According to r2SCAN with a full core hole, an O atom (neighbours Zn at 1.98 Å (which has 4 O), In at 2.06 Å (5 O), Zn at 2.07 Å (4 O), In at 2.17 Å (5 O); 3.47 Å from the defect) at an O vacancy (charge +2; the missing O was bonded to 1 In and 3 Zn; nearest metals Zn at 1.7 Å, In at 2.0 Å, Zn at 2.6 Å, Zn at 3.1 Å and Zn at 3.2 Å) in amorphous oxide of In and Zn in the atomic ratio 1:3 (convolved with a 1 eV broadening function, energies calibrated on the observed peak of ZnO) (remark: not checked against measurements; a learned potential made the glass) has a peak cross-section of the O K-edge absorption (1st of 4 peaks) of 0.88 Mb, a peak cross-section of the O K-edge absorption (2nd of 4 peaks) of 1.02 Mb, a peak cross-section of the O K-edge absorption (3rd of 4 peaks) of 0.45 Mb and a peak cross-section of the O K-edge absorption (4th of 4 peaks) of 0.46 Mb.
At the HSE06 hybrid DFT level, an O vacancy in amorphous In-Ga-Zn oxide (In:Ga:Zn = 1:3:2) (168-atom sample no. 5, Fermi level at the conduction band minimum, against ½O2) (remark: a learned potential made the glass; not checked against measurements) shows a formation energy at the most stable site (charge +2) of 2.90 eV and a formation energy at the most stable site (charge 0) of 2.55 eV.
According to r2SCAN+rVV10, a surface O atom (bonded to 3 Al; 2.3 Å below the surface's top heavy atom) of a-Al2O3 (7.2 F/nm²) (remark: one small patch, and a learned potential made the glass; the surface is metastable, as it has a lower form) has a shortest bond length O-Al of 1.77 Å and a longest bond length O-Al of 1.87 Å.
According to PBE0-D3(BJ)//ωB97X-D3(BJ), the reactant complex of the gas-phase reaction Si(CH3)2(N(CH3)2)2 + HOSiH2OSiH2OH → Si(CH3)2(N(CH3)2)(OSiH2OSiH2OH) + HN(CH3)2 (singlet; path: proton relay through the neighboring OH; second reactant: a molecular model of a pair of neighbouring silanols; surface modeled: silica) (remark: not checked against measurements) has an enthalpy at 298 K relative to the separated reactants of -64.8 kJ/mol.
According to RPBE, a Mg-for-Co substitution in fluorite-type CoSi2 (space group Fm-3m, No. 225) (remark: not checked against measurements) has a relaxation volume of 15.8 Å³, a slope of the formation energy with tensile biaxial strain in the (001) plane of -126 meV/% and a slope of the formation energy with tensile strain under uniaxial stress along [100] of -39 meV/%.
According to r2SCAN on r2SCAN+rVV10 geometries, Al in place of Hf paired with a vacancy of O at the 180° domain wall on (100) in polar orthorhombic (Pca21) Hf0.5Zr0.5O2 (with the tetragonal pattern reversed and the polar layers in register, cations ordered in planes that alternate along c, charge +1, defect at (0, 0, 0) and (-0.25, -0.25, 0.25) of the non-polar parent's cell, 3-fold O site, one defect per 51 Å² of wall, wall moving with oxygen crossing the cation plane) (remark: not checked against measurements; the wall slides freely from some places; a well on the path isn't counted; uncorrected for its images' field, which can attract the wall) has a highest overall climb for the wall to pass the defect (easier direction) of 0.926 eV and a highest overall climb for the wall to pass the defect (harder direction) of 1.085 eV.
At the transition-state theory on r2SCAN+rVV10 level, the reaction SiH2(g) + Cl* → SiH2Cl* (insertion in a surface bond) at a surface Si atom that is rebonded to a step on chlorine-covered silicon (001)-2×1 surface containing rebonded SB steps (in-plane supercell area 4.73 nm²) (remark: not checked against measurements; a higher saddle may lie on the way) shows a log10 of the rate constant of crossing the barrier in s⁻¹ (from the adsorbed state, 400 °C) of 4.1, a log10 of the rate constant of crossing the barrier in s⁻¹ (from the adsorbed state, 600 °C) of 6.2, a log10 of the rate constant of crossing the barrier in s⁻¹ (from the adsorbed state, 800 °C) of 7.5 and a log10 of the rate constant of crossing the barrier in s⁻¹ (from the adsorbed state, 1000 °C) of 8.4.
According to CCSD(T)//ωB97X-D3(BJ), the gas-phase dissociative electron attachment e⁻ + GeH3(SMe) → GeH3 + SMe⁻ (remark: not checked against measurements) has a thermochemical threshold energy at 0 K of 1.35 eV.
According to a collision-limit estimate on ωB97M(2)//PBE0-D3(BJ), the gas-phase reaction Cu(dmamp) → Cu + dmamp (dmamp: 1-dimethylamino-2-methyl-2-propoxo) (remark: not checked against measurements) has a log10 of an upper bound on the high-pressure rate constant in s⁻¹ (200 °C) of -18.6, a log10 of an upper bound on the high-pressure rate constant in s⁻¹ (300 °C) of -12.3 and a log10 of an upper bound on the high-pressure rate constant in s⁻¹ (400 °C) of -7.9.
At the scalar-relativistic LDA level, an isolated system of one neutral rhodium atom and one neutral bismuth atom (lowest-energy electronic solution found, vs. two non-interacting atoms) (remark: not checked against measurements) shows an interaction energy (0.4 Å apart) of 8291.8 eV, an interaction energy (0.45 Å apart) of 5795.9 eV, an interaction energy (0.5 Å apart) of 4184.3 eV, an interaction energy (0.6 Å apart) of 2338.1 eV, an interaction energy (0.7 Å apart) of 1353.6 eV and an interaction energy (0.8 Å apart) of 801.6 eV.
At the r2SCAN meta-GGA level, an O atom (bonded to 3 In and 1 Zn; 3.39 Å from the defect) at interstitial H (charge -1; as a hydroxyl; nearest metals Ga at 2.5 Å, Zn at 2.6 Å, Zn at 2.7 Å, In at 2.7 Å and Zn at 2.8 Å) in a-InGaZnO4 cooled at a rate of 270 × 10¹² K/s (remark: not checked against measurements; a learned potential made the glass; it may ionize in a larger cell; metals trap two of the electrons, and in HSE06 such forms are almost never as stable as charge +1; includes a lasting rearrangement of the glass; without the cell's charged background, about 0.2 eV higher per unit of positive charge; with the core hole its sign may differ) shows an initial-state O 1s binding-energy shift (relative to its element's mean in the defect-free film) of -0.14 eV and an initial-state O 1s binding-energy shift (relative to the same atom without the defect) of -0.26 eV.
At the PBEsol ΔSCF on r2SCAN geometries level, Al on Zr's site next to C on O's site in HfZrO4 (space group Pc) (polar orthorhombic phase, Hf and Zr in alternate (001) planes, charge +3, on the O site with 2 Zr at 2.04 to 2.16 Å and 1 Hf at 2.13 Å, atom: C with 2 O at 1.29 to 1.31 Å and 1 Al at 1.96 Å, part of the defect) (remark: such values missed their lab check; less sure, as charge may have moved towards the hole) shows a core-level C 1s binding-energy shift (relative to C on O's site at charge -2) of 7.91 eV.
At the ωB97M-V//ωB97X-D3(BJ) level, the gas-phase ion-pair formation e⁻ + MgH(OH) → MgH⁺ + OH⁻ + e⁻ (remark: not checked against measurements) shows a thermochemical threshold energy at 0 K of 9.92 eV.
According to HSE06 hybrid DFT, zinc-doped wurtzite BeO (4.17% of cation sites) (0 GPa, Be46Zn2O48 quasirandom supercell, single configuration, one polar domain) (remark: not checked against measurements) has a piezoelectric constant e33 of 0.30 C/m², a piezoelectric constant e31 of -0.19 C/m², a piezoelectric constant e15 of -0.06 C/m² and a piezoelectric constant e31,f of a clamped film of -0.25 C/m².
At the HISS level, a Ga dangling bond back-bonded to three N atoms near the interface of SiO2 on the polar faces of Al0.25Ga0.75N (0.6 Å into the Al0.25Ga0.75N from interface 1, the metal face, (0001), of Al0.25Ga0.75N against SiO2, total charge 0, reaction: among the atoms of Ga• + HF, a step that breaks O-H and forms O-H) (remark: one path at one site in one model; the reactants have a lower arrangement; not checked against measurements) shows an energy of the initial state relative to the neutral dangling bond alone and HF in the gas of -1.05 eV.
At the HSE06 on r2SCAN geometries level, an O atom (bonded to 1 In and 3 Zn at 1.88 to 2.31 Å) in amorphous In-Ga-Zn oxide (In:Ga:Zn = 2:1:3) (defect-free, quenched sample 1) (remark: such values missed their lab check; a learned potential made the glass) shows a quadrupole coupling C_Q of ¹⁷O of -3.39 MHz.